First-principles data

Task: estimate the DFT (r2SCAN) result for the HOSY(010) surface (No. 11) (film thickness 9.7 Å).
Answer: ionization potential 5.10 eV

Q: What does r²SCAN+D3(BJ) give for the CsNbTe₄Tl₂(001) surface (No. 121) (film thickness 18.0 Å)?
A: The ionization potential is 5.42 eV.

Q: What does HSEsol give for Se on the S site (site 3 of 5) in a sheet of Mo₃S₅Te (1-in-15 replacement) (remark: doubtful)?
A: The ionization potential is 5.69 eV.

Q: What does hybrid DFT (HSE06) give for a freestanding sheet of CrF₆Ge₂ (No. 2) (2-layer slab)?
A: The ionization potential is 5.31 eV.

Q: What does DFT (PBEsol) give for the (110) surface of K2LiGaAs2 (Cmce) (14.4 Å film)?
A: The ionization potential is 3.44 eV.

Task: estimate the hybrid DFT (HSE06) result for the AuCoNa₂O₄(010) surface (No. 38) (film thickness 9.0 Å) (remark: not the ground state).
Answer: ionization potential 5.65 eV

Task: estimate the DFT (PBEsol) result for the BeS₄Zn₃(100) surface (No. 121) (film thickness 10.5 Å).
Answer: ionization potential 6.40 eV

Q: What does DFT (PBEsol) give for a neutral Se vacancy (site 1 of 3) in a sheet of MoSSe₃W (36-atom simulation cell) (remark: doubtful)?
A: The ionization potential is 5.54 eV.

Q: What does HISS give for the AlO₄W(001) surface (No. 14) (film thickness 10.0 Å)?
A: The ionization potential is 4.77 eV.

Q: What does hybrid DFT (HSE06) give for the (001) surface of V4AlSe8 (F-43m) (10.1 Å film)?
A: The ionization potential is 6.29 eV.

Q: What does hybrid DFT (HSE06) give for a (100)-oriented surface of CaO₂ (calcium dioxide) (No. 33) (film thickness 3.5 Å)?
A: The ionization potential is 6.30 eV.

Q: What does HSE06+D3(BJ) give for a sheet of W2Mo3Se10 (Cm) (2 layers) (remark: doubtful)?
A: The ionization potential is 5.44 eV.